First-principles data

[r²SCAN+rVV10, harmonic] RuRhSb2 in P21/m, element: Sb: lowest zone-centre optical mode frequency calculated with r2SCAN (negative if imaginary) = 85 cm^-1, largest vibrational wavenumber at the Brillouin-zone centre (r2SCAN, LO shift omitted) = 247 cm^-1, softest cell-doubling zone-boundary phonon in r2SCAN (imaginary frequencies given as negative) = 61 cm^-1, max. imag. phonon freq. (r2SCAN, listed as negative, 0 if none) = 0 cm^-1, phonon cutoff frequency from r2SCAN = 256 cm^-1, mean vibrational frequency from the r²SCAN functional = 159 cm^-1
[r²SCAN+rVV10, harmonic] Li3TlCl6 in C2/m: lowest zone-centre optical mode frequency calculated with r2SCAN (negative if imaginary) = 84 cm^-1, largest vibrational wavenumber at the Brillouin-zone centre (r2SCAN, LO shift omitted) = 332 cm^-1, softest cell-doubling zone-boundary phonon in r2SCAN (imaginary frequencies given as negative) = 37 cm^-1, max. imag. phonon freq. (r2SCAN, listed as negative, 0 if none) = 0 cm^-1, phonon cutoff frequency from r2SCAN = 391 cm^-1, mean vibrational frequency from the r²SCAN functional = 173 cm^-1
[r²SCAN, harmonic] ScPdSn in #190, element: Sn: lowest zone-centre optical mode frequency calculated with r2SCAN (negative if imaginary) = 56 cm^-1, largest vibrational wavenumber at the Brillouin-zone centre (r2SCAN, LO shift omitted) = 247 cm^-1, softest cell-doubling zone-boundary phonon in r2SCAN (imaginary frequencies given as negative) = 36 cm^-1, max. imag. phonon freq. (r2SCAN, listed as negative, 0 if none) = 0 cm^-1, phonon cutoff frequency from r2SCAN = 247 cm^-1, mean vibrational frequency from the r²SCAN functional = 142 cm^-1
[r²SCAN, harmonic] Ba2SrWO6 in #12: lowest zone-centre optical mode frequency calculated with r2SCAN (negative if imaginary) = 59 cm^-1, largest vibrational wavenumber at the Brillouin-zone centre (r2SCAN, LO shift omitted) = 813 cm^-1, softest cell-doubling zone-boundary phonon in r2SCAN (imaginary frequencies given as negative) = -21 cm^-1, max. imag. phonon freq. (r2SCAN, listed as negative, 0 if none) = -21 cm^-1, phonon cutoff frequency from r2SCAN = 814 cm^-1
[r²SCAN, harmonic] Li2TlLuO4 in #119, element: Li: lowest zone-centre optical mode frequency calculated with r2SCAN (negative if imaginary) = 41 cm^-1, largest vibrational wavenumber at the Brillouin-zone centre (r2SCAN, LO shift omitted) = 505 cm^-1, softest cell-doubling zone-boundary phonon in r2SCAN (imaginary frequencies given as negative) = -34 cm^-1, max. imag. phonon freq. (r2SCAN, listed as negative, 0 if none) = -34 cm^-1, phonon cutoff frequency from r2SCAN = 628 cm^-1
[r²SCAN, harmonic] CaTiO3 in #161: lowest zone-centre optical mode frequency calculated with r2SCAN (negative if imaginary) = 107 cm^-1, largest vibrational wavenumber at the Brillouin-zone centre (r2SCAN, LO shift omitted) = 831 cm^-1, softest cell-doubling zone-boundary phonon in r2SCAN (imaginary frequencies given as negative) = 103 cm^-1, max. imag. phonon freq. (r2SCAN, listed as negative, 0 if none) = 0 cm^-1, phonon cutoff frequency from r2SCAN = 831 cm^-1, mean vibrational frequency from the r²SCAN functional = 352 cm^-1
[r²SCAN+rVV10, harmonic] CsCdScSe3 in Cmcm: lowest zone-centre optical mode frequency calculated with r2SCAN (negative if imaginary) = 41 cm^-1, largest vibrational wavenumber at the Brillouin-zone centre (r2SCAN, LO shift omitted) = 249 cm^-1, softest cell-doubling zone-boundary phonon in r2SCAN (imaginary frequencies given as negative) = 25 cm^-1, max. imag. phonon freq. (r2SCAN, listed as negative, 0 if none) = 0 cm^-1, phonon cutoff frequency from r2SCAN = 265 cm^-1, mean vibrational frequency from the r²SCAN functional = 123 cm^-1
[r²SCAN+rVV10, harmonic] BaRu2Sb2 in I4/mmm, element: Sb: lowest zone-centre optical mode frequency calculated with r2SCAN (negative if imaginary) = 89 cm^-1, largest vibrational wavenumber at the Brillouin-zone centre (r2SCAN, LO shift omitted) = 246 cm^-1, softest cell-doubling zone-boundary phonon in r2SCAN (imaginary frequencies given as negative) = 49 cm^-1, max. imag. phonon freq. (r2SCAN, listed as negative, 0 if none) = 0 cm^-1, phonon cutoff frequency from r2SCAN = 246 cm^-1, mean vibrational frequency from the r²SCAN functional = 146 cm^-1